Calculated properties

At the GGA-PBE level, Ta5NbN6 [Cm] (-2% axial strain in the [010] direction) shows a longest center-to-vertex distance in the N coordination polyhedron of 2.175 Å and a mean transverse normal strain of 0.467 %.
According to GGA-PBEsol, Ir2Ni2GeSi3 [Pm] has an E_form of -0.6 eV per atom.